First-principles data

With rev-vdW-DF2 on r2SCAN+rVV10 geometries, we obtain for the reaction Si-O + HBr → Si-Br + H-O of one molecule with one Si-O bond in normal-density SiO₂ continuous random network generated by bond switching (one bond chosen as representative, 1.6 Å long, coordination 4 O at the attacked Si and 2 Si at the leaving O, angle at that O 147°) (remark: barely checked against measurements; the glass is a bond-switching model; probably about 0.2 eV too low, to judge by coupled cluster on molecules; the highest of 3 saddles; the attacked bond doesn't fully break; a higher saddle may lie on the way) an energy of the transition state with respect to the separated reactants (free molecule and glass) of 2.08 eV and a barrier to reaction from the molecule's energetically most favourable state beside the bond of 1.95 eV.